Simulation summary

According to DD-r2SCAN, N replacing O complexed with antisite Si on the Hf sublattice in zircon-type hafnium silicate (in its lowest form at each charge) (remark: not checked against measurements) has a donor level (+/0) above Ev of 2.92 eV, a pressure dependence of the (+1/0) level above EV, d(ET − EV)/dP of -4 meV/GPa and a d[EC − ε(+1/0)]/dP of 28 meV/GPa.
At the r2SCAN+rVV10 with HSE06 band edges + a polaron self-interaction correction level, Re replacing Cd in zinc-blende cadmium telluride [F4̄3m, No. 216] (remark: spin-orbit coupling matters here, and is left out; less sure for a partly filled d or f shell) shows a donor level (+/0) above Ev of 1.25 eV and a donor level (+/0) below Ec of 0.32 eV.
At the DFT-r2SCAN level, C replacing O complexed with C replacing O in α-quartz silica (in its lowest form at each charge) (remark: not checked against measurements) shows an acceptor level (0/−) above Ev of 5.00 eV.
According to HSE06 (relaxed in HSE06), self-trapped holes (a peroxide at charge +2) in amorphous Ga-Zn oxide (Ga:Zn = 1:5) (mean over sites at the top of the valence band) (remark: a learned potential made the glass; not checked against measurements, and a related check on crystals missed) has a transition level (2+/0) above Ev of 0.72 eV, a double donor level (2+/+) above Ev of 1.09 eV and a donor level (+/0) above Ev of 0.36 eV.